| Compound | Symmetry | System | Functional | Remark | ΔE_f [eV] |
|---|---|---|---|---|---|
| InSc₅YN₇ | Cm | neutral Y on the Sc site (site 3 of 5), 28-atom cell, from the pure elements | r2SCAN+D3(BJ)-ATM | - | 0.71 |
| Sr2MgPt4Ga3 | P-4m2 | neutral Ga vacancy (8-fold site), 40-atom cell, from the pure elements | r2SCAN+SOC | doubtful: it includes the strain energy of another functional's geometry | 1.94 |
| Pb₇S₃SeTe₃ | Cm | neutral Pb on the S site (site 3 of 3), 42-atom cell, from the pure elements | HSE06 hybrid DFT | doubtful: it includes the strain energy of another functional's geometry | 2.95 |
| MoSi | P4/nmm | neutral Si-on-Mo antisite, 32-atom cell, Mo-rich | r2SCAN meta-GGA | - | 3.14 |
| Ti2Pt2SSe7 | P3m1 | neutral S-on-Se antisite (site 4 of 7), 36-atom cell, from the pure elements | mBEEF | doubtful: it includes the strain energy of another functional's geometry | -0.07 |
| Sc5In3N8 | Pmmm | neutral Sc vacancy (site 1 of 2), 32-atom cell, from the pure elements | r2SCAN+SOC | doubtful: it includes the strain energy of another functional's geometry | 9.77 |
| MoTaS₂Te₂ | Pm | neutral Mo interstitial, 24-atom cell, from the pure elements | r2SCAN meta-GGA | doubtful: it includes the strain energy of another functional's geometry | 1.42 |
| Al₉Cu₂Ir | P4/mmm | neutral Al on the Cu site, 48-atom cell, from the pure elements | HSE06 hybrid DFT | doubtful: it includes the strain energy of another functional's geometry | 0.24 |
| Al₂HgSeTe₃ | P1 | neutral Te monovacancy (site 1 of 3), 35-atom cell, from the pure elements | revTPSS | doubtful: it includes the strain energy of another functional's geometry | 1.87 |
| ordered Ba₀.₂₅Ca₀.₇₅Al₂ | Cm | neutral Ca interstitial, 36-atom cell, from the pure elements | r2SCAN+SOC | doubtful: it includes the strain energy of another functional's geometry | 3.81 |
| LiYPo2 | R-3m | neutral Li vacancy, 28-atom cell, from the pure elements | HSE06 hybrid DFT | doubtful: it includes the strain energy of another functional's geometry | 2.15 |
| WNb₆C₂N₅ | P1 | neutral N monovacancy (site 3 of 5), 28-atom cell, from the pure elements | GGA-PBEsol | - | 4.20 |